{"compound": "CuGaZn3", "space_group": "Cmcm, No. 63", "method": "PET-MAD-S 1.6 (machine-learned potential)", "bulk modulus B [GPa]": 87}
{"compound": "BaSr2Zn", "space_group": "P4/mmm", "method": "MACE-MPA-0 (machine-learned potential)", "bulk modulus B [GPa]": 18}
{"compound": "Co5TaV2", "space_group": "I4/mmm, No. 139", "method": "PBEsol", "bulk modulus B [GPa]": 260}
{"compound": "Cs4K4SeTe3", "space_group": "I4mm, No. 107", "method": "PET-OMat-S (machine-learned potential)", "bulk modulus B [GPa]": 12}
{"compound": "BiLuO4", "space_group": "P2/c, No. 13", "method": "SevenNet-l3i5 (machine-learned potential)", "remark": "doubtful", "bulk modulus B [GPa]": 130}
{"compound": "AlCoRhZn", "space_group": "F-43m, No. 216", "method": "SevenNet-l3i5 (machine-learned potential)", "bulk modulus B [GPa]": 199}
{"compound": "Al3Ga2NP4", "space_group": "P1, No. 1", "method": "GFN1-xTB (tight binding)", "bulk modulus B [GPa]": 73}
{"compound": "Cd4Hg2S3Te3", "space_group": "Cm", "method": "PET-OMAD-S (machine-learned potential)", "bulk modulus B [GPa]": 47}
{"compound": "Sc4Hf5ZrCo4", "space_group": "P1", "method": "PET-OMat-S (machine-learned potential)", "bulk modulus B [GPa]": 90}
{"compound": "BaPdZn2", "space_group": "Cmcm, No. 63", "method": "SevenNet-0 (machine-learned potential)", "remark": "doubtful: it relaxed to a cell whose proportions differ from the given one's by over 8%", "bulk modulus B [GPa]": 42}
{"compound": "AgAsCs2", "space_group": "Cmcm, No. 63", "method": "r²SCAN", "bulk modulus B [GPa]": 18}
{"compound": "FeW3", "space_group": "Fm-3m", "method": "PBEsol", "bulk modulus B [GPa]": 290}